First-principles data

With phonons alone in PBEsol, with the spins held in order, at 300 K, we obtain for ScMnFe4 in F-43m (remark: relaxed again to a volume 11% smaller than its try's) a phonon-limited electrical resistivity at room temperature of 17.97 μΩ-cm and a phonon-limited electron MFP at room temperature of 6.5 nm.
Calculations on MnRhBi3 in Cmmm, #65 with r2SCAN+rVV10 yield a highest magnetic moment on any atom of 4.21 μ_B, a magnetization of 0.00 T, an absolute value of the spin polarization at EF of 0.00 % and a lowest energy among non-FM spin configurations, referenced to FM of -25 meV per magnetic atom.
With HSE06, we obtain for Li2CaTiO4 in I-42m, #121 a theoretical bandgap of 6.40 eV.
With r2SCAN, we obtain for Ba4Au2Sn21 in Fmm2, #42 a K0 of 41 GPa.
With r2SCAN, we obtain for a (01-12)-oriented surface of Hf3C2N in P-3m1, #164 an electron work function of 2.98 eV.
Calculations on calcite-type gallium orthoborate with HISS yield a theoretical HISS band gap of 7.52 eV and a theoretical HISS minimum direct gap minus fundamental gap of 0.00 eV.
Calculations on TlAu2InTe4 in I222 with r2SCAN yield a modulus of rigidity (G) of 10 GPa and a Young's modulus of elasticity of 24 GPa.
Calculations on RbPbTiTaS6 in P21/m with r2SCAN yield a volumetric mass density of 5.03 g/cc, an energy relative to competing phases of 19 meV atom⁻¹ and an energy of cohesion of 4.63 eV atom⁻¹.